DFT results

bismuth(III) telluride, ultrathin sheet, under an in-plane biaxial strain of -0.5% / PBEsol / ionisation energy: 5.4 eV
LuNbS₄ (I4̄m2, no. 119), P = 3 GPa / PBEsol / theoretical VBM–CBM gap: 0.0 eV